formula	space group	case	functional	remark	ΔEf [eV]
tetragonal KLiTe	P4/nmm	neutral Te vacancy (V(Te)), 24-atom supercell at +1.5% equibiaxial strain parallel to (001), pure elements as reservoirs	GGA-PBEsol	-	3.92
trigonal Cd3Mg3S5Se	P3m1	neutral S vacancy (V(S)) (site 3 of 5), 36-atom supercell, referenced to the pure elements	GGA-PBEsol	doubtful	2.81
orthorhombic MoNbS8W2	Pmm2	neutral O in an interstitial position (O(i)), 24-atom supercell, referenced to the pure elements	GGA-PBE	doubtful: it includes the strain energy of another functional's geometry	1.29
defect pyrochlore NaO3Sb	-	neutral Sb self-interstitial (Sb(i)), 40-atom supercell, referenced to the pure elements	PET-OMat-S (machine-learned potential)	-	2.68